DFT results

ferroelectric orthorhombic zirconium(IV) oxide (+3% biaxial strain in the (010) plane, other dimensions held) was studied in MS1 (remark: doubtful), where its CBM effective mass equals 1.65 m_0.